Simulation summary

Crystal	Space group	System	Method	Remark	Result
CdPd5P	P4/mmm	lattice fixed to that of Pd5GaP	optB88-vdW	-	N(E) within ~0.2 eV of E_F 0.353 states/eV per atom
SrAl2Y	Fm-3m	-	r2SCAN	doubtful: two programs disagree under PBEsol	EPC constant λ 0.428
RuRh	Pmmn	on the lattice of RuPt	PBEsol+DMFT	-	max. long-lived d moment (PM state) 0.146 μB; largest unscreened (instantaneous) d-shell local moment 1.628 μB; m*/m_band 1.231
D022 TaAl3	I4/mmm	+1% biaxial strain in the (001) plane	BEEF-vdW	-	lowest ω_opt(Γ) (< 0 if imaginary) 156.3 cm⁻¹